First-principles data

r²SCAN run on orthorhombic KNb2O5 (Cmmm) finished: calculated energy band gap = 0.00 eV
DD-RSH-CAM with spin-orbit coupling run on monoclinic NaLiAs2Se4 (Pc) finished: calculated difference between the lowest direct and fundamental band gaps (E_dir − E_g) in DD-RSH-CAM = 0.04 eV
the Bethe-Salpeter equation (on r2SCAN's bands, from G0W0's gap) run on monoclinic KH4ClF4 (P2), gap: G0W0 finished: calculated lowest dipole-allowed excitonic transition energy (using the G_0W_0 gap) = 8.16 eV
r²SCAN run on tetragonal Ag16O5 (P-42m) finished: fraction of incident solar radiation absorbed by a flat surface = 59 %, T_vis (daylight, 200 nm thick film) = 0.0 %, second-highest principal plasma energy divided by the highest = 1, reflectance R at λ = 555 nm = 36 %, −ε_1/ε_2 at 555 nm = 0.00, reflectivity difference ΔR between polarisations at λ = 555 nm = 33 points
r²SCAN run on orthorhombic BaVO3F (Pnma) finished: net magnetization = 0.00 μB per atom
PBEsol run on tetragonal SrSnAs (P4/nmm) finished: square-wire resistivity ρ (w = 8 nm, T = 300 K) = 59.6 μΩ-cm
r2SCAN+rVV10 run on BaSr2As14 (P21/c) finished: net magnetization = 0.00 μB per atom
r2SCAN+rVV10 run on RbLiBe2F6 (P1) finished: D_calc = 3.02 g cm⁻³, decomposition energy ΔE_d (compound minus competing phases) = 18 meV per atom, cohesive energy (E_coh) = 4.96 eV/atom
r²SCAN run on tetragonal KAuPo2 (P4/mbm) finished: high-frequency dielectric constant ε_∞ = 12.82
LDA run on tetragonal Ba4BiS5 (I4/m) finished: TD-DFT optical penetration depth δ_p at λ = 30.4 nm = 72.9 nm, TD-DFT optical penetration depth δ_p at λ = 58.4 nm = 8.8 nm, TD-DFT reflectivity R at λ = 30.4 nm = 0.36 %, TD-DFT reflectivity R at λ = 58.4 nm = 8.9 %, ratio of the absorption depth at 30.4 nm to that at 58.4 nm = 8.3
r²SCAN run on Ba2NdGaO5 (P21) finished: formation energy = -2.92 eV/atom
PBEsol with the coupling to phonons run on tetragonal Ni6SbTe2 (I4mm) finished: electronic heat capacity coefficient γ_el = 18.41 mJ/(mol K²)